Calculated properties

Within r2SCAN meta-GGA, hexagonal Pd2Tl in P6_3/mmc is found to have a magnetic moment per atom of 0.00 μB per atom.
orthorhombic LiSi8 in Pmm2 was studied in r2SCAN meta-GGA, where its magnetic moment per atom equals 0.00 μB per atom.
Within r2SCAN meta-GGA, tetragonal cesium triborate in P4_1 is found to have a magnetic moment per atom of 0.00 μB per atom.
tetragonal CsBa2Ta3O10 in P4/mmm was studied in r2SCAN meta-GGA, where its magnetic moment per atom equals 0.00 μB per atom.
rhombohedral Ag3PbSI3 in R3m was studied in r2SCAN meta-GGA, where its magnetic moment per atom equals 0.00 μB per atom.
Within DFT (PBE), orthorhombic CaIrGa in Pnma is found to have a magnetic moment per atom of 0.00 μB per atom.
KNa3H4 in Pm-3m was studied in HSE06+D3, where its magnetic moment per atom equals 0.00 μB per atom.
Within HSE06 hybrid DFT, rhombohedral CaB2S4 in R-3 is found to have a magnetic moment per atom of 0.00 μB per atom.
Within r²SCAN+rVV10, tetragonal Y2NiSb2 in P-4m2 is found to have a magnetic moment per atom of 0.00 μB per atom.
Within r2SCAN meta-GGA, trigonal CaZn2SiH2 in P-3m1 is found to have a magnetic moment per atom of 0.00 μB per atom.
tetragonal YOTeBr in P4/nmm was studied in r²SCAN+rVV10, where its magnetic moment per atom equals 0.00 μB per atom.
Within r2SCAN meta-GGA, monoclinic NaScTi2O6 in Pm is found to have a magnetic moment per atom of 0.00 μB per atom.